{"formula": "[PbF4(H2O)]²⁻ anion in water", "case": "square pyramidal, singlet", "xc": "B3LYP-D4/C-PCM with 12 explicit outer waters", "mean bond length from Pb to F [Å]": 2.395, "mean bond length from Pb to water [Å]": 2.920, "number of hydrogen bonds donated to the outer waters": 2, "number of hydrogen bonds accepted from the outer waters": 8}